At the r²SCAN level, a neutral Ir vacancy (next to 2 In and 10 Ir) in Ir7In (Fm-3m) (32-atom cell, Ir-rich) shows a ΔEf of 1.43 eV.

At the r²SCAN level, the point defect Al_Ni[0] (next to 8 Al) in Al5CuNi3Ir (P4mm, #99) (40 atoms per supercell, pure elements as reference) shows a ΔEf of 1.63 eV.

According to r²SCAN, the point defect V_S[0] (site 3 of 3) in SnCuGd3S7 (P6_3, #173) (24 atoms per supercell, pure elements as reference) (remark: doubtful: it includes the strain energy of another functional's geometry) has a ΔEf of 3.96 eV.

At the r²SCAN+D4 level, the point defect Hg_i[0] in ordered Cd0.75Hg0.25Se (Pmc2_1, #26) (32 atoms per supercell, pure elements as reference) shows a ΔEf of 1.45 eV.

At the HSE06 level, the point defect V_Te[0] in Cd2MgS2Te (P3m1, #156) (24 atoms per supercell, pure elements as reference) (remark: doubtful: it includes the strain energy of another functional's geometry) shows a ΔEf of 2.10 eV.

According to PET-MAD-S 1.6 (machine-learned potential), the point defect V_Cd[0] (site 2 of 3) in Cd3Pb3S5Se (P1, #1) (24 atoms per supercell, pure elements as reference) has a ΔEf of 2.27 eV.

At the r²SCAN+SOC level, the point defect V_Pd[0] in AuPdRhZr (Pmmm, #47) (32 atoms per supercell, pure elements as reference) (remark: doubtful: it includes the strain energy of another functional's geometry) shows a ΔEf of 2.08 eV.

According to HSE06, the point defect V_P[0] (next to 2 Nb and 4 Ta) in ordered Ta0.75Nb0.25P (Imm2, #44) (32 atoms per supercell, pure elements as reference) (remark: doubtful: it includes the strain energy of another functional's geometry) has a ΔEf of 4.71 eV.

At the r²SCAN+rVV10 level, the point defect V_Zr[0] (next to 6 Se) in Zr3Se2Te4 (P-3m1, #164) (36 atoms per supercell, pure elements as reference) (remark: doubtful: it includes the strain energy of another functional's geometry) shows a ΔEf of 7.64 eV.

According to r²SCAN+SOC, the point defect V_Pt[0] (9-fold site) in Pt3LaSb (I4mm, #107) (25 atoms per supercell, pure elements as reference) (remark: doubtful: it includes the strain energy of another functional's geometry) has a ΔEf of 1.72 eV.

At the r²SCAN level, the point defect Ta_Mo[0] in Mo2Ta (I4/mmm, #139) (27-atom cell, Ta-rich growth conditions) shows a ΔEf of -0.15 eV.

At the r²SCAN level, the point defect Ca_Bi[0] in BiIn2Ca (P4/mmm, #123) (32 atoms per supercell, pure elements as reference) shows a ΔEf of 0.22 eV.